First-principles data

* trigonal HfPd₂O₆ (space group P-31m): PBEsol directionally averaged hole effective mass (harmonic mean) 1.377 mₑ
* Ba2Sc2O5 (space group P4/mmm), at 3 GPa: PBEsol (remark: doubtful) directionally averaged hole effective mass (harmonic mean) 1.093 mₑ
* monoclinic C₆H₄ClNO (space group P2₁), biaxial ε_∥ = -1%, (100) plane: r²SCAN+D3(BJ) directionally averaged hole effective mass (harmonic mean) 2.932 mₑ, ΔE vs. the undeformed cell 0.139 meV per atom, mean biaxial stress (tension positive) -0.188 GPa
* rhombohedral GeBr₃ (space group R-3), using the GeI₃ cell parameters: LDA (remark: doubtful) directionally averaged hole effective mass (harmonic mean) 1.841 mₑ
* BaSrHfS4 (space group Cmmm), +1% biaxial strain in the (001) plane: HSE06 (remark: doubtful) directionally averaged hole effective mass (harmonic mean) 0.841 mₑ
* La2Zr2O7 (space group C2/m): r2SCAN (remark: doubtful) directionally averaged hole effective mass (harmonic mean) 1.679 mₑ
* monoclinic InGa₅Al₂As₈ (space group C2), at p = 3 GPa: PBEsol directionally averaged hole effective mass (harmonic mean) 0.136 mₑ
* tetragonal CsK₂MnS₄ (space group I-42m): LDA+U directionally averaged hole effective mass (harmonic mean) 3.098 mₑ, maximum spin magnetic moment on a single atom 2.717 μB
* rhombohedral ordered Mg₀.₅Zn₀.₅Se (space group R3m), biaxial ε_∥ = +2.4%, (10-10) plane: PBEsol directionally averaged hole effective mass (harmonic mean) 0.322 mₑ, ΔE vs. the undeformed cell 7.612 meV per atom, mean biaxial stress (tension positive) 2.071 GPa
* monoclinic CaGa₄O₇ (space group C2/c), under uniaxial strain of +2.4% in the [100] direction, other dimensions fixed: r2SCAN (remark: doubtful) directionally averaged hole effective mass (harmonic mean) 1.808 mₑ
* scheelite-type SrWO₄, sheared by +4.5% between the [001] and [100] axes: vdW-DF (remark: doubtful) directionally averaged hole effective mass (harmonic mean) 3.008 mₑ
* rhombohedral ZrTeBrI (space group R3m): rev-vdW-DF2 directionally averaged hole effective mass (harmonic mean) 1.149 mₑ
* MgCd2ZnTe4 (space group P3m1): r2SCAN directionally averaged hole effective mass (harmonic mean) 0.306 mₑ
* cubic CaHfPb₂O₆ (space group F-43m): r2SCAN (remark: doubtful) directionally averaged hole effective mass (harmonic mean) 1.486 mₑ
* triclinic C₆H₄F₈N₂O₆ (space group P-1), biaxial ε_∥ = -0.8%, (100) plane: HISS (remark: doubtful) directionally averaged hole effective mass (harmonic mean) 5.746 mₑ
* TlPbI3 (space group Cmcm): AM05 directionally averaged hole effective mass (harmonic mean) 0.632 mₑ
* trigonal Na₂Ta₂Se₃S (space group P3m1): MS-B86bl (remark: doubtful) directionally averaged hole effective mass (harmonic mean) 0.713 mₑ
* rhombohedral Y₃ScO₆ (space group R-3): WC (remark: doubtful) directionally averaged hole effective mass (harmonic mean) 1.449 mₑ
* orthorhombic GaB₃N₄ (space group Imm2), at p = 6 GPa: GFN1-xTB (tight binding) (remark: doubtful) directionally averaged hole effective mass (harmonic mean) 1.563 mₑ
* monoclinic ScNaS₂O₈ (space group C2/m): PBEsol+U (remark: doubtful) directionally averaged hole effective mass (harmonic mean) 3.140 mₑ
* NaHTe (space group P21/m): LDA directionally averaged hole effective mass (harmonic mean) 0.542 mₑ
* huanzalaite (MgWO₄), (001) in-plane biaxial strain of +1%, no out-of-plane cell relaxation: PBEsol (remark: doubtful) directionally averaged hole effective mass (harmonic mean) 2.491 mₑ
* monoclinic C₆H₉N₃S₂ (space group P2₁), biaxial ε_∥ = +1.2%, (001) plane: rVV10 (remark: doubtful) directionally averaged hole effective mass (harmonic mean) 4.289 mₑ
* Al5CuSe6S2 (space group R3m): BLYP directionally averaged hole effective mass (harmonic mean) 0.877 mₑ
* trigonal WMoAs₂Br₂ (space group P3m1), biaxial ε_∥ = +2%, (0001) plane: r²SCAN+D3(BJ) (remark: doubtful) directionally averaged hole effective mass (harmonic mean) 3.978 mₑ
* TlLiHgTe2 (space group I-4m2): MS0 directionally averaged hole effective mass (harmonic mean) 0.307 mₑ
* orthorhombic Ga₄Al₃Sb₃As₄ (space group Imm2): revTPSS directionally averaged hole effective mass (harmonic mean) 0.123 mₑ
* tetragonal ZnSe (space group P4₂/mnm), biaxial ε_∥ = -0.75%, (100) plane: PBEsol directionally averaged hole effective mass (harmonic mean) 0.295 mₑ, ΔE vs. the undeformed cell 0.553 meV per atom, mean biaxial stress (tension positive) -0.387 GPa [measured: unstrained ZnSe (F-43m): hole mass = 0.6 m_e (density-of-states)]
* Mg3Cd2S2Te3 (space group Cm): PBEsol directionally averaged hole effective mass (harmonic mean) 0.514 mₑ
* monoclinic Sr₆AsP₂At₃ (space group C2/m): SCAN (remark: doubtful) directionally averaged hole effective mass (harmonic mean) 0.808 mₑ
* LiTaRhTl (space group F-43m): EV93 (remark: doubtful) directionally averaged hole effective mass (harmonic mean) 0.454 mₑ
* tetragonal CuAlSiTe₄ (space group I-4): mTASK directionally averaged hole effective mass (harmonic mean) 0.458 mₑ